Crystal; Symmetry; Case; Theory; Result
CoCu2Sr2O2S2; I4/mmm, no. 139; -; DFT (r2SCAN); "ρ 5.38 g cm⁻³; decomposition energy (negative if stable) 65 meV atom⁻¹; crystal binding energy relative to isolated atoms 4.64 eV per atom"
MoLiS2 (100) surface; P-1, no. 2; -; r2SCAN+rVV10; VBM depth below vacuum 2.4 eV
AlGaAg2S4; I-4, no. 82; -; DFT (r2SCAN); bulk modulus 69 GPa
GeTe2; I-42d, no. 122; light: sun, lifetime: 1, gap: G0W0, bands: semilocal; AMSET (on r2SCAN's bands); "μ_e in the photovoltaic cell 74.5 cm² V⁻¹ s⁻¹; μ_p in the cell 68.0 cm² V⁻¹ s⁻¹"